Calculated properties

Formula & Symmetry & Theory & CIELAB lightness L* & Color coordinate a* & Yellowness (b*) & C* (CIELAB color) \\
\hline
Pd6Au2Si & Amm2 & DFT-r2SCAN & 81 & 2 & 3 & 3 \\
Ti$_2$P & I4/mmm & DFT-r2SCAN & 77 & 5 & 8 & 9 \\
Sc$_2$Co$_2$Si$_2$C & C2/m & DFT-r2SCAN & 73 & 1 & -1 & 1 \\
Ba$_2$Au$_3$Sn & Pmm2 & DFT-r2SCAN & 71 & 5 & -5 & 7 \\
Sc$_3$RhZn$_8$ & R3m & DFT-r2SCAN & 78 & 2 & 4 & 5 \\
Co$_2$AlSi$_2$ & P$\bar{3}$m1 & DFT-r2SCAN & 68 & 3 & 2 & 3 \\
Ti$_2$Pd$_3$In$_2$ & R$\bar{3}$m & DFT-r2SCAN & 77 & 1 & 5 & 6 \\
CePuAs$_2$ & P4/mmm & r2SCAN+rVV10 & 67 & 0.00 & 3 & 3 \\
Au$_8$Ga$_2$Sn & C2/m & DFT-r2SCAN & 87 & 0.00 & 4 & 4 \\
V$_2$MnCo$_9$ & P4/mmm & DFT-r2SCAN & 83 & 2 & 0.00 & 2 \\
Ba2ZnNbO6 & Fm-3m, no. 225 & DFT-r2SCAN & 26 & -9 & -17 & 20 \\
LuCu$_2$Si$_2$ & I4/mmm & DFT-r2SCAN & 75 & 6 & 3 & 7 \\
SrRuZn$_3$ & Pm$\bar{3}$m & DFT-r2SCAN & 61 & -8 & -17 & 19 \\
Pb$_2$As$_2$Po$_5$ & P$\bar{3}$m1 & r2SCAN+rVV10 & 94 & 0.00 & 2 & 2 \\
Ba3ZnGa4 & Pmmn & DFT-r2SCAN & 77 & -4 & 3 & 5 \\
LaRhAl$_5$ & P4/mmm & DFT-r2SCAN & 77 & 2 & -2 & 3 \\
LaPtZnGa$_2$ & Imm2 & DFT-r2SCAN & 80 & 2 & 9 & 10 \\
Pt$_6$AuB$_3$ & P1 & DFT-r2SCAN & 78 & 1 & 3 & 3 \\
TiWZn & P4/nmm & DFT-r2SCAN & 81 & 1 & -2 & 2 \\
Hf$_3$CuO & Cmcm & DFT-r2SCAN & 76 & 0.00 & 2 & 3 \\
TiPd$_2$Pt$_5$ & Pbam & DFT-r2SCAN & 87 & 0.00 & 2 & 2 \\
CaY$_2$CSb & P4/mmm & DFT-r2SCAN & 61 & 3 & -4 & 5 \\
Cu4Ag & Pmmn & DFT-r2SCAN & 86 & 2 & 8 & 8 \\
HoB$_6$ (holmium hexaboride) & Pm$\bar{3}$m & DFT-r2SCAN & 43 & 4 & -24 & 24 \\